DFT results

Q: What does SevenNet-l3i5 (machine-learned potential) give for trigonal MgPb2S2Se [P-3m1, no. 164] (+3% (0001) biaxial strain)?
A: The lowest zone-centre optic mode frequency (negative when imaginary) is 37.91 cm-1.

Q: What does SCAN give for cubic TaCdO3 [Pm-3m, no. 221]?
A: The volume per atom is 12.6 A^3/atom.

Task: estimate the PBE result for Mg6ZnS7 [R-3m] (-0.75% biaxial strain in the (0001) plane).
Answer: lattice parameter a 3.660 Å, unit-cell parameter c 63.41 Å, calculated density 2.951 g/cm3, average nearest-neighbor distance 2.593 Å, shortest S nearest-neighbour distance 2.561 Å and maximum first-shell bond length around sulfur 2.610 Å

Q: What does PET-OMat-S (machine-learned potential) give for GeSi2O6 [C2] (+1% uniaxial strain along [100])?
A: The volume per atom is 13.7 A^3/atom.

Q: What does r2SCAN give for post-perovskite MgGeO3 (remark: doubtful: it includes the strain energy of another functional's geometry)?
A: The structural energy difference relative to the C2/c form is 113.7 meV per atom.

Q: What does PBEsol give for H2CdGeO4 [Pm] (-3% biaxial strain in the (001) plane, other dimensions held)?
A: The conduction-band effective mass is 0.28 mₑ.

Q: What does PBEsol give for monoclinic ordered Si0.5Sn0.5 [Cm, no. 8] (-1% (010) biaxial strain)?
A: The maximum first-shell bond length around silicon is 2.668 Å and the perpendicular strain ε⊥ along the (010) normal is 0.670 %.

Q: What does HSE06 give for monoclinic WSTe [Cm, no. 8] (-2.4% axial strain in the [100] direction)?
A: The theoretical minimum direct band gap is 1.792 eV.